Within RPBE ΔSCF on r2SCAN+rVV10 geometries, a surface Ru atom (bonded to H and 9 Ru, and to C of the adsorbate; level with the adsorbate-free surface's top heavy atom; one of 2 alike) beside intact adsorbed C2H4 on adsorbate-free Ru (0001) facet (coverage 0.99 per nm²) is found to have a core-level Ru 3d5/2 binding energy (from the Fermi level, calibrated to one measured line) of 279.76 eV and a core-level Ru 3d5/2 binding-energy shift (relative to the substrate's own line) of -0.24 eV.